Simulation summary

## Li2TeBr6 (R-3)
RS-DDH results
calculated energy band gap: 3.61 eV

## Zr4N2O5 (I4cm, No. 108), under biaxial strain of +2% in the (110) plane
DD-r2SCANH results
calculated energy band gap: 3.93 eV

## InGaAl8As4Sb6 (Pm, No. 6)
B1WC results
calculated energy band gap: 0.76 eV

## orpiment (As2S3) (P21/c), -1.2% uniaxial strain along [001]
revM11 results
calculated energy band gap: 7.71 eV
experiment: unstrained As2S3 (monoclinic, P21/c): band gap = 2.5 eV

## Bi2GeN2O2 (P-3m1, No. 164)
evGW0@r2SCAN results
calculated energy band gap: 1.82 eV

## RaAs2O6 (P-31m, No. 162), [1-100] axis strained uniaxially by +1.6%
PBEsol results
calculated energy band gap: 3.07 eV

## KBaP (F-43m, No. 216), under biaxial strain of -2.4% in the (110) plane
AK13 results
calculated energy band gap: 3.23 eV

## FePd2Ag (P4/mmm, No. 123)
LDA results
calculated energy band gap: 0.00 eV

## MnCo4In3 (R-3m, No. 166), under biaxial strain of +0.5% in the (0001) plane
PBEsol results
calculated energy band gap: 0.00 eV

## HfTa2Ge2 (P4/mbm, No. 127), [110] axis strained uniaxially by -2%
HSE06 results
calculated energy band gap: 0.00 eV

## Mg3Cd2HgTe6 (Cm, No. 8), [100] axis strained uniaxially by +3%
LDA results
calculated energy band gap: 0.90 eV

## Fe4Sb4Se3S (P1)
r2SCAN results
calculated energy band gap: 0.73 eV

## CaCu6As2 (P4/mmm, No. 123), [110]–[001] shear strain: +2.25%
r2SCAN results
calculated energy band gap: 0.00 eV

## La4CoBiSb (Amm2, No. 38)
SOGGA11 results
calculated energy band gap: 0.00 eV

## Cd2Zn3Ga3 (R32, No. 155), under biaxial strain of +3% in the (0001) plane
HSE06 results
calculated energy band gap: 0.00 eV

## Zn2Cd2S3Se (P4/mmm, No. 123)
BEEF-vdW results
calculated energy band gap: 0.00 eV